r2SCAN gives Al₃Pd₂ (space group P3̄m1) (D513 structure, in shear on (0001) along [-12-10], other stresses relaxed) (remark: the indices depend on the axes' setting, which may be turned 180° about c from the usual one) a τ_true at shear strain γ = 18.4% of 10.2 GPa, a τ_true at shear strain γ = 18.8% of 10.1 GPa, a τ_true at shear strain γ = 19.2% of 9.76 GPa and a τ_true at shear strain γ = 21% of 3.22 GPa.
RPBE gives GaN (space group F-43m) (in shear on (111) along [11-2], other stresses relaxed) a τ_true at shear strain γ = 21% of 10.2 GPa, a τ_true at shear strain γ = 24.5% of 11.2 GPa, a τ_true at shear strain γ = 28% of 12.1 GPa, a τ_true at shear strain γ = 31.5% of 13.0 GPa, a τ_true at shear strain γ = 35% of 13.9 GPa and a τ_true at shear strain γ = 38.5% of 14.8 GPa.
PBEsol predicts that barium difluoride (BaF₂) (space group Fm3̄m) (fluorite-type structure, in shear on (001) along [100], other stresses relaxed) has a τ_true at shear strain γ = 1.4% of 0.37 GPa, a τ_true at shear strain γ = 3.5% of 0.91 GPa, a τ_true at shear strain γ = 7% of 1.81 GPa, a τ_true at shear strain γ = 10.5% of 2.73 GPa, a τ_true at shear strain γ = 14% of 3.62 GPa and a τ_true at shear strain γ = 17.5% of 4.50 GPa.
RPBE gives PtCoO2 (space group R-3m) (delafossite structure, in shear on (0001) along [01-10], other stresses relaxed) a τ_true at shear strain γ = 1.4% of 1.07 GPa, a τ_true at shear strain γ = 3.5% of 2.69 GPa, a τ_true at shear strain γ = 7% of 5.38 GPa, a τ_true at shear strain γ = 10.5% of 8.10 GPa, a τ_true at shear strain γ = 14% of 10.9 GPa and a τ_true at shear strain γ = 17.5% of 13.8 GPa.
RPBE predicts that iridium(IV) oxide (IrO₂) (space group P4₂/mnm) (rutile-type structure, in shear on (001) along [010], other stresses relaxed) has a τ_true at shear strain γ = 37.6% of 35.2 GPa.
r2SCAN predicts that an ordered substitutional alloy with B occupying 1/16 of the Ge sites in germanium (Ge) (space group Fd3̄m) (neutral Ge15B cell of symmetry F-43m, in shear on (111) along [11-2], other stresses relaxed) has a τ_true at shear strain γ = 21% of 6.60 GPa, a τ_true at shear strain γ = 24.5% of 6.86 GPa, a τ_true at shear strain γ = 26% of 6.88 GPa, a τ_true at shear strain γ = 28% of 6.85 GPa, a τ_true at shear strain γ = 31.5% of 6.79 GPa and a τ_true at shear strain γ = 35% of 6.61 GPa.
PBEsol gives AlMo₃ (space group Pm3̄n) (Cr3Si-type structure, in shear on (001) along [010], other stresses relaxed) a τ_true at shear strain γ = 1.4% of 1.56 GPa, a τ_true at shear strain γ = 3.5% of 3.89 GPa, a τ_true at shear strain γ = 7% of 7.69 GPa, a τ_true at shear strain γ = 10.5% of 11.3 GPa, a τ_true at shear strain γ = 14% of 14.6 GPa and a τ_true at shear strain γ = 17.5% of 17.5 GPa.
r2SCAN predicts that SiC (space group F-43m) (in shear on (110) along [001], other stresses relaxed) has a τ_true at shear strain γ = 21% of 50.3 GPa, a τ_true at shear strain γ = 24.5% of 55.0 GPa, a τ_true at shear strain γ = 25.7% of 55.1 GPa, a τ_true at shear strain γ = 26.2% of 55.1 GPa, a τ_true at shear strain γ = 27.1% of 54.5 GPa and a τ_true at shear strain γ = 28% of 51.6 GPa.
RPBE gives an ordered alloy with Si on 1 of 8 Ga sites in GaAs (space group F-43m) (neutral Ga7SiAs8 cell of symmetry F-43m, in shear on (111) along [11-2], other stresses relaxed) a τ_true at shear strain γ = 1.4% of 0.28 GPa, a τ_true at shear strain γ = 3.5% of 0.70 GPa, a τ_true at shear strain γ = 7% of 1.36 GPa, a τ_true at shear strain γ = 10.5% of 1.96 GPa, a τ_true at shear strain γ = 14% of 2.51 GPa and a τ_true at shear strain γ = 17.5% of 3.00 GPa.
PBEsol gives AlSb (space group F-43m) (in shear on (111) along [1-10], other stresses relaxed) a τ_true at shear strain γ = 21% of 3.72 GPa, a τ_true at shear strain γ = 24.5% of 3.79 GPa, a τ_true at shear strain γ = 28% of 3.74 GPa and a τ_true at shear strain γ = 31.5% of 3.49 GPa.
PBEsol predicts that ruthenium monosilicide (RuSi) (space group Pm3̄m) (under a constant hydrostatic pressure of 4 GPa, in shear on (110) along [001], other stresses relaxed, stress and strain counted from the hydrostatic state) (remark: past the first instability in r2SCAN) has a τ_true at shear strain γ = 14% of 13.7 GPa, a τ_true at shear strain γ = 17.5% of 16.1 GPa, a τ_true at shear strain γ = 21% of 17.6 GPa, a τ_true at shear strain γ = 24.5% of 18.4 GPa, a τ_true at shear strain γ = 28% of 18.6 GPa and a τ_true at shear strain γ = 31.5% of 18.6 GPa.
r2SCAN predicts that elemental tin (Sn) (space group I4₁/amd) (white-tin-type structure, in shear on (010) along [100], other stresses relaxed) has a τ_true at shear strain γ = 1.4% of 0.42 GPa, a τ_true at shear strain γ = 3.5% of 1.05 GPa, a τ_true at shear strain γ = 7% of 1.99 GPa, a τ_true at shear strain γ = 10.5% of 2.73 GPa, a τ_true at shear strain γ = 12.2% of 2.97 GPa and a τ_true at shear strain γ = 14% of 3.13 GPa.
RPBE predicts that titanium trialuminide (TiAl₃) (space group I4/mmm) (D022 structure, in shear on (001) along [110], other stresses relaxed) has a τ_true at shear strain γ = 1.4% of 1.25 GPa, a τ_true at shear strain γ = 3.5% of 3.10 GPa, a τ_true at shear strain γ = 7% of 6.07 GPa, a τ_true at shear strain γ = 10.5% of 8.72 GPa, a τ_true at shear strain γ = 14% of 10.9 GPa and a τ_true at shear strain γ = 17.5% of 12.7 GPa.
RPBE predicts that aluminium arsenide (AlAs) (space group F4̄3m) (under a constant hydrostatic pressure of 4 GPa, in shear on (111) along [11-2], other stresses relaxed, stress and strain counted from the hydrostatic state) has a τ_true at shear strain γ = 21% of 4.26 GPa, a τ_true at shear strain γ = 24.5% of 4.56 GPa, a τ_true at shear strain γ = 28% of 4.75 GPa, a τ_true at shear strain γ = 31.5% of 4.78 GPa, a τ_true at shear strain γ = 35% of 4.73 GPa and a τ_true at shear strain γ = 38.5% of 4.55 GPa.
PBEsol gives an ordered substitutional alloy with Bi occupying 1/8 of the P sites in indium monophosphide (InP) (space group F4̄3m) (neutral In8P7Bi cell of symmetry F-43m, in shear on (111) along [11-2], other stresses relaxed) a τ_true at shear strain γ = 1.4% of 0.30 GPa, a τ_true at shear strain γ = 3.5% of 0.74 GPa, a τ_true at shear strain γ = 7% of 1.38 GPa, a τ_true at shear strain γ = 10.5% of 1.92 GPa, a τ_true at shear strain γ = 14% of 2.35 GPa and a τ_true at shear strain γ = 17.5% of 2.67 GPa.
RPBE predicts that elemental ruthenium (Ru) (space group P6₃/mmc) (in shear on (0001) along [2-1-10], other stresses relaxed) has a τ_true at shear strain γ = 1.4% of 2.50 GPa, a τ_true at shear strain γ = 3.5% of 6.15 GPa and a τ_true at shear strain γ = 7% of 11.6 GPa.